With a mean-field microkinetic model on optB88-vdW//rev-vdW-DF2 (worse than guessing on published processes), we obtain for thermal ALD of Mo on Mo(110) from MoI4, then O2, then H2 (doses: 10 Pa for 2 s then 100 Pa for 10 s then 100 Pa for 10 s, with 5 s purges) (remark: this model missed its lab check; saturation is unsure, as dense layers rebuild the surface; no growth of Mo, with solid MoO2 favoured; that may be false, as this functional puts deposition too far uphill) a net growth per cycle (GPC) of Mo at 100 °C of 0.00 atoms/nm², a net growth per cycle (GPC) of Mo at 200 °C of 0.00 atoms/nm², a net growth per cycle (GPC) of Mo at 300 °C of 0.00 atoms/nm² and a net growth per cycle (GPC) of Mo at 400 °C of 0.00 atoms/nm².

Calculations on thermal ALD of MoSi2 on Si-terminated hexagonal MoSi2(10-11) from MoF6, then SiH4, then H2 (doses: 10 Pa for 2 s then 100 Pa for 10 s then 100 Pa for 10 s, with 5 s purges) with a mean-field microkinetic model on r²SCAN+rVV10//rev-vdW-DF2 (worse than guessing on published processes) (remark: this model missed its lab check; some by-products' volatility is assumed; saturation is unsure, as dense layers rebuild the surface; self-limited growth; the amount may depend on the film's assumed reach; the outcome rests on a by-product's vapour pressure, which is very unsure) yield a net growth per cycle (GPC) of Mo at 200 °C of 4.9 atoms/nm² and a net growth per cycle (GPC) of Si at 200 °C of 9.9 atoms/nm².

With a mean-field microkinetic model on RPBE//rev-vdW-DF2 (worse than guessing on published processes), we obtain for Mo3Si thermal ALD with alternating Mo(CO)6 and SiH3N(CH3)2 pulses, Mo(CO)6 first, on Si-terminated Mo3Si(110) (doses: 10 Pa for 2 s then 100 Pa for 10 s, with 5 s purges) (remark: this model missed its lab check; growth from the precursor alone may be false; the model has no sink for the precursor's carbon, so any that stays limits growth; saturation is unsure, as dense layers rebuild the surface; no growth of Mo3Si; that may be false, as this functional puts deposition too far uphill) a net growth per cycle (GPC) of Mo at 100 °C of 0.00 atoms/nm², a net growth per cycle (GPC) of Si at 100 °C of 0.00 atoms/nm², a net growth per cycle (GPC) of Mo at 200 °C of 0.00 atoms/nm², a net growth per cycle (GPC) of Si at 200 °C of 0.00 atoms/nm², a net growth per cycle (GPC) of Mo at 300 °C of 0.00 atoms/nm² and a net growth per cycle (GPC) of Si at 300 °C of 0.00 atoms/nm².